First-principles data

crystal  symmetry  system  theory  enthalpy of formation [eV atom⁻¹]  measured
ScTaGe  P4/nmm  -  DFT-PBEsol  -0.6  -
arsenopyrite-type FeAsTe  -  -  DFT (r2SCAN)  -0.1  -
PbZn$_{26}$S$_{27}$  F$\bar{4}$3m, #216  -  r2SCANh  -1.0  -
rhabdophane-type lanthanum phosphate  -  -  r2SCAN+rVV10  -3.3  LaPO4 (monoclinic, P21/c): formation enthalpy -1912.5 kJ/mol, or -3.3036 eV/atom (298 K)
Dy$_{5}$Zn$_{3}$  I4/mcm, #140  -  DFT (r2SCAN)  -0.3  -
Mg2Si5N8  Pmn21  -  DFT (r2SCAN)  -1.2  -
Li$_{2}$MgZrO$_{4}$  I$\bar{4}$m2, #119  -  r2SCAN+rVV10  -3.0  -
Fe2WO6  Pbcn  -  hybrid DFT (HSE06)  -1.9  -
Si63C  P-43m  no spin  DFT (r2SCAN)  0.0  -
Hf$_{7}$NbO$_{16}$  P1, #1  -  r2SCAN0  -3.7  -
B1 magnesium sulfide  -  -  r2SCANh  -1.7  formation enthalpy -84.39 kcal/mol (298 K)
Sc7WB24O48  P1  -  DFT (r2SCAN)  -2.8  -
SrCu$_{2}$O$_{2}$  I4$_{1}$/amd, #141  without spin polarization  DFT (r2SCAN)  -1.5  -
Ba$_{4}$VN$_{4}$  P$\bar{1}$, #2  -  DFT (r2SCAN)  -1.0  -
Sc$_{4}$AgZn$_{3}$  R$\bar{3}$m, #166  -  DFT (r2SCAN)  -0.4  -
IrS$_{4}$  C2/m, #12  -  DFT (r2SCAN)  -0.2  -
MgIn$_{2}$Te$_{2}$S$_{2}$  R$\bar{3}$m, #166  -  HSE06+D3  -0.8  -
La$_{3}$Ni$_{4}$Ga$_{2}$  C2/m, #12  -  r2SCAN+rVV10  -0.5  -
Ga$_{11}$Si$_{36}$BC$_{36}$N$_{12}$  Cm, #8  -  DFT (r2SCAN)  -0.4  -
Sr12LaCu12Sc11Se36  C2/m  -  DFT (r2SCAN)  -1.7  -
Co$_{47}$PdGa$_{16}$  Fmm2, #42  -  DFT (r2SCAN)  0.0  -
Cs$_{4}$InI$_{5}$  I4, #79  -  r2SCAN+rVV10  -1.5  -
ZrRh$_{2}$Si$_{2}$  I4/mmm, #139  -  DFT (r2SCAN)  -1.1  -
ordered MgSe$_{0.8}$S$_{0.2}$  Immm, #71  -  r2SCAN+rVV10  -1.5  -
Ag$_{8}$Cd$_{4}$FeSn$_{3}$Se$_{12}$S$_{4}$  Cm, #8  -  r2SCANh  -0.4  -
Ti$_{4}$SnSe$_{8}$  R$\bar{3}$m, #166  -  r2SCAN+rVV10  -1.2  -
GaAl4Sb5  Imm2  -  hybrid DFT (HSE06)  -0.3  -
Zr$_{3}$Ag$_{4}$  I4/mmm, #139  -  DFT (r2SCAN)  -0.1  -
K$_{2}$HgGeTe$_{4}$  I$\bar{4}$2m, #121  -  DFT (r2SCAN)  -0.6  -
Ti$_{3}$O(PO$_{4}$)$_{3}$  P2$_{1}$/m, #11  -  DFT (r2SCAN)  -2.8  -
UZrC$_{2}$  R$\bar{3}$m, #166  -  DFT-PBEsol  -0.5  -
La$_{5}$Mo$_{2}$O$_{12}$  C2/m, #12  -  DFT (r2SCAN)  -3.3  -